Sc2MgPd (space group P4/mmm)
functional: r2SCAN meta-GGA
Drude plasma frequency: 3.84 eV
rms band velocity at the Fermi level: 3.90 ×10⁵ m/s
λ × ρ_0: 13.8 ×10⁻¹⁶ Ω m²
minimum plasma energy ħω_p: 3.43 eV
plasma frequency along the direction where it is highest: 4.56 eV
ρλ along the most favorable axis: 10.7 ×10⁻¹⁶ Ω m²

monoclinic Ru2Sc5 (space group #15)
functional: r2SCAN meta-GGA
perceptual lightness L*: 77
CIELAB a*: -1
CIELAB b* (+ yellow, − blue): -1
C* value in CIELAB color space: 1

Na2CN2 (space group C2/m)
functional: r2SCAN meta-GGA
avg. Bader charge (Na): 0.87 e
avg. Bader charge (C): 1.60 e
avg. Bader charge (N): -1.67 e

Cs2PaI5F (space group I4mm)
functional: r2SCAN+rVV10
calculated lowest direct bandgap: 1.18 eV
calculated E_g (with SOC): 0.93 eV